DFT results

r2SCAN ΔSCF on r2SCAN+rVV10 geometries predicts that a surface Hf atom (bonded to 6 O, and to Cl of the adsorbate; 1.6 Å below the adsorbate-free surface's top heavy atom; one of 2 alike) beside intact adsorbed AlMeCl2 on hydroxylated monoclinic HfO2(-111) surface (2.3 terminal OH/nm², 2.3 bridging OH/nm²) (surface coverage 0.76 nm⁻²) (remark: its lab check passed, but had no case like this; a bond of the surface opens; less sure for a transition metal in a compound) has a Hf 4f7/2 binding energy shift relative to the substrate peak of 0.17 eV, an initial-state contribution to the Hf 4f7/2 core-level shift relative to the substrate peak of 0.09 eV and a relaxation contribution to the Hf 4f7/2 chemical shift with respect to the substrate peak of 0.08 eV.

ωB97M-V/SMD//B3LYP-D4 gives the aqueous cleavage of the Si-O bond of Si(OSiH3)3-OSiH3 (a cluster model of SiO2) by H2PO4⁻ (3 further explicit waters, etchant at 1 mol/L, associative path) (remark: this method missed its lab check; the change with temperature is unreliable) a ΔG‡(80 °C, largest rise from reactants or any earlier minimum) of 72.5 kJ/mol, a log10(k_Eyring/s⁻¹) per bond at 80 °C with 1 mol/L etchant of 2.1, a ΔG‡(160 °C, largest rise from reactants or any earlier minimum) of 90.8 kJ/mol and a log10(k_Eyring/s⁻¹) per bond at 160 °C with 1 mol/L etchant of 2.0.

r2SCAN+rVV10 predicts that the removal of one surface atom as GaCl3(g) on initially bare In0.5Ga0.5As(110), after adsorbing 12.3 Cl per nm² (1.46 nm² cell) (remark: not checked against measurements; a rebuilt layer, which a real surface needn't reach; an upper bound; the alloy is an ordered stand-in) has an E_removal (easiest site found, any ligands from the surface) of 1.22 eV.

transition-state theory with Eckart tunneling on r2SCAN-D4//ωB97X-D3(BJ) predicts that the gas-phase ligand exchange IrCl(CO)3 + SiH3N(CH3)2 → Ir(N(CH3)2)(CO)3 + SiH3Cl (remark: not checked against measurements) has a log10 of the bimolecular rate constant in cm³/(molecule·s) at 100 °C (high-pressure limit) of -20.1, a log10 of the bimolecular rate constant in cm³/(molecule·s) at 200 °C (high-pressure limit) of -19.3, a log10 of the bimolecular rate constant in cm³/(molecule·s) at 300 °C (high-pressure limit) of -18.7 and a log10 of the bimolecular rate constant in cm³/(molecule·s) at 400 °C (high-pressure limit) of -18.3.

DD-PBE0 on HSE06 geometries gives a hafnium atom occupying an aluminum lattice site adjacent to a lanthanum atom occupying an aluminum lattice site in α-aluminum oxide (charge +2, spin 1/2, about C1 symmetry, nucleus: Hf with 6 O at 1.99 to 2.08 Å, part of the defect, 5.39 Å from the atom with the most spin) (remark: the isotropic part lacks core polarization) a Hf-177 isotropic HFCC of -0.22 MHz and a dipolar ¹⁷⁷Hf hyperfine coupling constant T (A∥ = a_iso + 2T) of 0.02 MHz.

ωB97M-V//ωB97X-D3(BJ) predicts that the reaction of SiH2I2 with SiH2Cl2 to form SiHCl2SiHI2 and H2 in the gas phase (remark: not checked against measurements) has an activation enthalpy at 298 K relative to the separated reactants on the singlet surface of 267.2 kJ/mol.

HSE06 gives a V_O–H pair near the orthorhombic Hf0.5Zr0.5O2(100)/amorphous Al2O3 heterointerface (depth in a-Al2O3 = 0.7 Å, relative to interface 1) (remark: one site in one model; not checked against measurements) a binding energy (positive if bound) relative to interstitial H 5.4 Å into the amorphous Al2O3 (Fermi level at the CBM of orthorhombic Hf0.5Zr0.5O2) of 0.29 eV.

r2SCAN+rVV10 gives the band of the bend of NH bonded to three Ta (the highest in wavenumber of 3 such; 3 modes per cell) on θ-TaN(0001), with a full layer of NH in the places of the next N (cell covering 0.9 square nanometres) (remark: such values missed their lab check in r2SCAN+rVV10; an idealized termination) a lowest harmonic frequency in the band of 774 cm^-1 and a harmonic wavenumber of the highest mode in the band of 779 cm^-1.

r2SCAN predicts that near-interfacial N_i defect in an a-HfO2/a-InGaZn4O7 stack (0.6 Å into the amorphous HfO2 from interface 2, bonded to 3 O at charge +5, bonded to 1 Hf + 1 In + 1 O + 1 Zn at charge -1, Fermi level at the VBM of amorphous InGaZn4O7, against N2 molecules) (remark: one site in one model; includes a wider rearrangement of the stack; the defect moves or rebonds away from this site; not converged with the cell's size; not checked against measurements) has a formation energy (q = -1) of 5.06 eV.

optB88-vdW//rev-vdW-DF2 predicts that the elementary step SiH2(CH3)2* + * → SiH2CH3* + CH3* on Ni(111) (remark: not checked against measurements) has a reaction energy at infinite separation of the adsorbed species of -1.14 eV.

optB88-vdW//rev-vdW-DF2 predicts that the reaction Al(CH3)2Cl* → Al(CH3)2* + Cl* on Al/Co-terminated CoAl(110) precovered with 6.6 CH3 per nm² (0.91 nm² cell) (remark: the same calculation in rev-vdW-DF2 missed its lab check on clean surfaces' barriers; the barrier may be too high, as the path starts above the reactants' lowest state; the saddle has no imaginary mode on a rigid slab; the layer rearranges into a higher form than its reference, and a lower one may exist; any barrier to entering the layer is left out) has a transition-state energy relative to the gas-phase reactant of 0.21 eV.

rev-vdW-DF2 with spin-orbit coupling predicts that a bilayer of α-In2Se3-type Al2Se3 (fourfold side down) on α-In2Se3-type Al2Se3 (fourfold side up) in AcBbA CbBaC stacking (sites lettered from the bottom, anions in capitals) (remark: not checked against measurements) has a valence-band maximum (VBM) at Γ vs. vacuum above the slab of -6.570 eV, a layer-projected weight of the valence band maximum (VBM) on layer 1 from the bottom of 50 %, a layer-projected weight of the valence band maximum (VBM) on layer 2 from the bottom of 50 %, a CB minimum w.r.t. the vacuum above the top surface (k at 0.96 of Γ→M) of -5.073 eV, a projected weight of the lowest-energy conduction band state on layer 1 from the bottom of 50 % and a projected weight of the lowest-energy conduction band state on layer 2 from the bottom of 50 %.